Computed values

Compound	Space group	Functional	Result
Ra2PI	R-3m	r2SCAN+rVV10	n-type DOS effective mass 1.1 mₑ; N_c at 300 K 3e+19 cm^-3; energy of the next conduction band above the lowest one 1.74 eV; hole effective mass 6.3 mₑ; hole density-of-states effective mass 12 mₑ; effective density of states for holes at T = 300 K 1.1e+21 cm^-3
C₁₃H₉ClF₅N	Pc, No. 7	r2SCAN+rVV10	n-type DOS effective mass 1.7 mₑ; N_c at 300 K 5.5e+19 cm^-3; energy of the next conduction band above the lowest one 0.04 eV; hole effective mass 32 mₑ; hole density-of-states effective mass 20 mₑ; effective density of states for holes at T = 300 K 2.2e+21 cm^-3
BaZn₃C₄O₁₂	R32, No. 155	r²SCAN	n-type DOS effective mass 1.8 mₑ; N_c at 300 K 6.1e+19 cm^-3; energy of the next conduction band above the lowest one 0.67 eV; hole effective mass 3.5 mₑ; hole density-of-states effective mass 3.6 mₑ; effective density of states for holes at T = 300 K 1.7e+20 cm^-3
C₁₆H₂₈N₆O₁₈P₄Zn₂	P-1, No. 2	r2SCAN+rVV10	n-type DOS effective mass 14 mₑ; N_c at 300 K 1.3e+21 cm^-3; energy of the next conduction band above the lowest one 0.69 eV; hole density-of-states effective mass 16 mₑ; effective density of states for holes at T = 300 K 1.6e+21 cm^-3; energy offset between the first and second valence bands 0.21 eV
C5H7N3S	P21/c	r2SCAN+rVV10	n-type DOS effective mass 4.4 mₑ; N_c at 300 K 2.3e+20 cm^-3; energy of the next conduction band above the lowest one 0.00 eV; hole effective mass 9.7 mₑ; hole density-of-states effective mass 12 mₑ; effective density of states for holes at T = 300 K 9.9e+20 cm^-3
YbRbCl₃	P6₃/mmc, No. 194	r2SCAN+rVV10	n-type DOS effective mass 0.55 mₑ; N_c at 300 K 1e+19 cm^-3; energy of the next conduction band above the lowest one 0.69 eV; hole effective mass 47 mₑ; hole density-of-states effective mass 36 mₑ; effective density of states for holes at T = 300 K 5.4e+21 cm^-3
V₃BaO₈	P2₁/m, No. 11	r2SCAN+U	n-type DOS effective mass 14 mₑ; N_c at 300 K 1.3e+21 cm^-3; spacing of the two lowest conduction bands in the spin channel of the CBM 0.00 eV; hole effective mass 9.6 mₑ; hole density-of-states effective mass 13 mₑ; effective density of states for holes at T = 300 K 1.2e+21 cm^-3
Cu3B7O13Cl	F-43c	r²SCAN	n-type DOS effective mass 31 mₑ; N_c at 300 K 4.3e+21 cm^-3; spacing of the two lowest conduction bands in the spin channel of the CBM 0.00 eV; hole effective mass 2.5 mₑ; hole density-of-states effective mass 12 mₑ; effective density of states for holes at T = 300 K 1.1e+21 cm^-3